Calculated properties

With DFT-r2SCAN, we obtain for ZrNiAl-type SnAgEr a density ρ of 9.49 g cm⁻³, an E<sub>compound</sub> − E<sub>competing</sub> phases of 21 meV/atom and a DOS at E<sub>F</sub> of 0.13 per eV per atom.
With DFT-HSE06, we obtain for orthorhombic NiDy2BaO5 (space group #71) a density ρ of 8.17 g cm⁻³ and an E<sub>compound</sub> − E<sub>competing</sub> phases of 8 meV/atom.
With r2SCAN+rVV10, we obtain for tetragonal Na3PS4 (space group P-421c) a density ρ of 2.28 g cm⁻³, an E<sub>compound</sub> − E<sub>competing</sub> phases of -51 meV/atom and a cohesive energy E<sub>c</sub> of 3.47 eV atom⁻¹. Experimentally, Na3PS4 (cubic, I-43m) has a density of 2.2 g/cm³ (approximate value).
With r2SCAN+U+rVV10, we obtain for V<sub>3</sub>SnLi<sub>2</sub>O<sub>8</sub> (space group Cc, No. 9) a density ρ of 4.79 g cm⁻³ and an E<sub>compound</sub> − E<sub>competing</sub> phases of 7 meV/atom.
Calculations on Sc5SiTe5 (space group C2/m) with r2SCAN+rVV10 yield a density ρ of 5.14 g cm⁻³, an E<sub>compound</sub> − E<sub>competing</sub> phases of 33 meV/atom, a cohesive energy E<sub>c</sub> of 4.80 eV atom⁻¹ and a DOS at E<sub>F</sub> of 0.27 per eV per atom.
Calculations on SiO2 (space group C2/m) with DFT-r2SCAN yield a density ρ of 1.76 g cm⁻³, an E<sub>compound</sub> − E<sub>competing</sub> phases of 21 meV/atom and a cohesive energy E<sub>c</sub> of 6.45 eV atom⁻¹. In the lab, SiO2 (low-tridymite) shows a density of 2.26 g/cm³ (298 K). In the lab, SiO2 (phase not stated) shows a cohesive energy of 6.25 eV per atom (from heats of formation and atomization).
Calculations on Ti<sub>5</sub>Te<sub>4</sub> (space group I4/m, No. 87) with vdW-DF-cx yield a density ρ of 6.64 g cm⁻³, an E<sub>compound</sub> − E<sub>competing</sub> phases of -71 meV/atom and a DOS at E<sub>F</sub> of 0.72 per eV per atom.
Calculations on GeMoO<sub>4</sub> (space group I4<sub>1</sub>md, No. 109) with DFT-r2SCAN yield a density ρ of 6.19 g cm⁻³, an E<sub>compound</sub> − E<sub>competing</sub> phases of 83 meV/atom and a cohesive energy E<sub>c</sub> of 5.36 eV atom⁻¹.
Calculations on epsilon-TaN (space group P-62m, No. 189) with DFT-r2SCAN yield a density ρ of 14.25 g cm⁻³, an E<sub>compound</sub> − E<sub>competing</sub> phases of -107 meV/atom, a cohesive energy E<sub>c</sub> of 7.69 eV atom⁻¹ and a DOS at E<sub>F</sub> of 0.08 per eV per atom. When it is measured, the density is 14.3 g/cm³ (ε, hexagonal) and the cohesive energy is 7.8 eV per atom (hexagonal, atomization enthalpy at 298 K, thermochemical cycle).
With DFT-r2SCAN, we obtain for Na2SiO3 (space group Cmc21) a density ρ of 2.65 g cm⁻³, an E<sub>compound</sub> − E<sub>competing</sub> phases of -46 meV/atom and a cohesive energy E<sub>c</sub> of 5.11 eV atom⁻¹. In the lab, it shows a density of 2.614 g/cm³.
Calculations on MnSrP<sub>2</sub>O<sub>7</sub> (space group P2<sub>1</sub>/c, No. 14) with r2SCAN+U yield a density ρ of 3.62 g cm⁻³ and an E<sub>compound</sub> − E<sub>competing</sub> phases of -7 meV/atom.
Calculations on TbTl (space group Pm-3m) with r2SCAN+rVV10 yield a density ρ of 11.32 g cm⁻³ and a DOS at E<sub>F</sub> of 0.664 per eV per atom.
Calculations on NiZr<sub>2</sub>As (space group P2<sub>1</sub>/m, No. 11) with DFT-r2SCAN yield a density ρ of 7.44 g cm⁻³, an E<sub>compound</sub> − E<sub>competing</sub> phases of -15 meV/atom, a cohesive energy E<sub>c</sub> of 5.66 eV atom⁻¹ and a DOS at E<sub>F</sub> of 0.62 per eV per atom.
Calculations on Zn<sub>2</sub>HgS<sub>3</sub> (space group Fdd2, No. 43) with r2SCAN+rVV10 yield a density ρ of 5.59 g cm⁻³, an E<sub>compound</sub> − E<sub>competing</sub> phases of 22 meV/atom and a cohesive energy E<sub>c</sub> of 2.93 eV atom⁻¹.
Calculations on VMg<sub>2</sub>Cl<sub>6</sub> (space group C2/m, No. 12) with r2SCAN+U+rVV10 yield a density ρ of 2.62 g cm⁻³ and an E<sub>compound</sub> − E<sub>competing</sub> phases of 0 meV/atom.
Calculations on K2PbO2 (space group P-1) with r2SCAN+rVV10 yield a density ρ of 4.84 g cm⁻³, an E<sub>compound</sub> − E<sub>competing</sub> phases of -8 meV/atom and a cohesive energy E<sub>c</sub> of 3.56 eV atom⁻¹.